monoclinic NbSe<sub>2</sub> (niobium diselenide) [C2/m, No. 12]; SCAN+rVV10; DOS within ~0.4 eV of E<sub>F</sub>: 0.525 states/eV per atom
tetragonal Nb<sub>2</sub>MoZn [P4/mmm, No. 123]; MACE-MPA-0 (machine-learned potential) (remark: without LO-TO splitting); highest optical phonon frequency at Γ: 185 cm-1
AuCuAl2Te4 [I-42m]; PET-OMAD-S+D3(BJ) (machine-learned potential); shear modulus (VRH average): 13.57 GPa; Young's modulus E in the Hill approximation: 37.92 GPa; elastic constant C<sub>11</sub>: 73.37 GPa; elastic constant C<sub>12</sub>: 56.64 GPa; elastic constant C<sub>13</sub>: 54.63 GPa; elastic constant C<sub>33</sub>: 78.01 GPa
rhombohedral ordered Sn<sub>0.6</sub>Si<sub>0.3</sub>Ge<sub>0.1</sub> [R3m, No. 160], under 6 GPa; PBEsol; lowest zone-center optical phonon frequency (negative if imaginary): 20.59 cm-1